| formula | space group | theory | result |
|---|---|---|---|
| Sc6Ge2Se3S | C2/m | r2SCAN meta-GGA | bulk modulus B0 86 GPa |
| RaTe2O6 | Cmcm | HSE06 hybrid DFT | calculated minimum direct energy gap 3.96 eV; calculated band gap including spin-orbit coupling 3.31 eV; calculated min. direct gap (incl. SOC) 3.96 eV |
| MgPdCm2O6 | P2_1/c | r2SCAN meta-GGA | Pd 4d orbital occupancy per atom 7.9; centre of gravity of the occupied Pd 4d states with respect to the top of the valence band -3.97 eV; Cm 6d PDOS per atom integrated over occupied states 1.2; occupied Cm 6d band center relative to the VBM -3.23 eV; Cm 5f PDOS per atom integrated over occupied states 7.1; occupied Cm 5f band center relative to the VBM -0.83 eV |
| F9Rb3Sc2 | R-3c | r2SCAN meta-GGA | closest Sc–F contact distance 1.94 Å; closest Rb–F contact distance 2.97 Å |
| Zr2MnIr | P4/mmm | r2SCAN meta-GGA | resistivity–mean free path product along the worst axis 9.36 ×10⁻¹⁶ Ω m²; spin polarization of the current 26 % |
| BeF6K2Sn | P1 | r2SCAN meta-GGA | calculated band-gap energy 5.19 eV |
| LaPd8In2 | C2/m | r2SCAN meta-GGA | imaginary part of the interband dielectric function at 3 eV 12; imaginary part of the interband dielectric function at 5 eV 7.0 |
| NiO6RuSr | C2 | r2SCAN+U | hole effective density of states (Nv) at 300 K 2.5e+20 cm⁻³; energy separation to the next valence band of the same spin 0.23 eV; separation of the valence-band edges of the two spin channels 0.69 eV |
| KSmSeS | R3m | r2SCAN+rVV10 | in-plane electron effective mass m*ab 0.48 m₀; electron effective mass along [001] 0.73 m₀ |
| RhPO4 | Imma | r2SCAN meta-GGA | hydrostatic pressure coefficient of the energy gap 31.0 meV/GPa; calculated slope of Eg versus the natural logarithm of volume -3.85 eV; calculated direct-gap volume deformation potential aV -3.83 eV; bulk modulus 124 GPa |
| Fr2NaAt | P4/mmm | r2SCAN+rVV10 | closest Fr–At contact distance 4.10 Å; closest Fr–Na contact distance 4.56 Å |
| LiBaTaS4 | P21/m | r2SCAN + spin-orbit coupling | r2SCAN band gap with spin-orbit coupling 2.46 eV |
| O8SrTi4 | C2/m | r2SCAN+U | K/G 1.67; longitudinal wave speed cL 6.63 km/s; shear wave velocity 3.82 km/s; average sound speed v_avg 4.24 km/s; T_Debye 520 K; κph,min 1.3 W/(m K) |
| cubic CsLiMoO4 | - | r2SCAN meta-GGA | stiffness matrix element C11 47.0 GPa; stiffness matrix element C12 31.4 GPa; stiffness matrix element C44 19.9 GPa |
| BaLa2Zn3 | P4/mmm | r2SCAN meta-GGA | λ at the reflectance dip 700 nm; reflectance R(λ_dip) 59 % |
| Tl4HgU3O12 | Im-3m | r2SCAN meta-GGA | mean Tl Bader volume 25.5 Å³; mean Hg Bader volume 18.1 Å³; mean U Bader volume 14.0 Å³; mean O Bader volume 13.7 Å³ |